First-principles data

rev-vdW-DF2 predicts that W3MoSe8 in Pmm2, No. 25 (-1.5% (010) biaxial strain) has a volume per atom of 20 Å³ per atom.
r2SCAN gives an isolated sheet of Mo2S3Se (uniaxial strain εxx = -0.75%, x ∥ shortest lattice vector) (remark: doubtful) a conduction band minimum below the vacuum level of 4.0 eV.